r2SCAN meta-GGA predicts that La3AuIn3Ge2 [P-62m] has an enthalpy of formation of -0.79 eV per atom.

r2SCAN meta-GGA gives PdF2 [P2_1/c] an electron mass parallel to the b-axis of 4.4 m_e, a m_e* at 5° from c of 5.3 m_e and a m_e* (5° from a*) of 36 m_e.

r2SCAN+rVV10 predicts that tetragonal K2SnCl6 has a crystallographic density D_x of 2.82 g/cm3. As measured, K2SnCl6 (cubic, Fm-3m) has a density of 2.71 g/cm³.

r2SCAN meta-GGA predicts that Fe2Al9 [P2_1/c] has an enthalpy of formation of -0.14 eV per atom.

r2SCAN+rVV10 predicts that Cs4AuHCl2 [P2/m] has an average QTAIM atomic volume of Cs of 41.2 Å³, an average QTAIM atomic volume of Au of 47.6 Å³, an average QTAIM atomic volume of H of 25.9 Å³ and an average QTAIM atomic volume of Cl of 39.6 Å³.

r2SCAN meta-GGA gives FeNi3 [Imm2] an imaginary part of the dielectric constant due to interband transitions at 0.5 eV of 45, an imaginary part of the dielectric constant due to interband transitions at 0.75 eV of 33, an imaginary part of the dielectric constant due to interband transitions at 1 eV of 31, an imaginary part of the dielectric constant due to interband transitions at 1.25 eV of 29, an imaginary part of the dielectric constant due to interband transitions at 1.5 eV of 32 and an imaginary part of the dielectric constant due to interband transitions at 2 eV of 25.

r2SCAN meta-GGA predicts that Er2Au5F21 [P-1] has an energy separation ΔE to the next valence band of 0.00 eV.

r2SCAN meta-GGA predicts that Sc3MgN [P2/m] has a mean atomic volume of 19.1 Å³/atom.